Simulation summary

amorphous InGaZnO4 (cooled at 270 K/ps), O atom (bonded to 2 In and 2 Zn; 3.32 Å from the defect) at an O vacancy holding two H (charge +2; as one H on metal and a hydroxyl; the missing O was bonded to 1 In, 1 Ga and 2 Zn; nearest metals Ga at 1.8 Å, Zn at 2.1 Å, In at 2.3 Å, Zn at 2.5 Å and Zn at 3.3 Å)
functional: r²SCAN
remark: such values missed their lab check; a learned potential made the glass
¹⁷O quadrupolar coupling constant C_Q: 2.53 MHz
quadrupolar asymmetry parameter ηQ: 0.39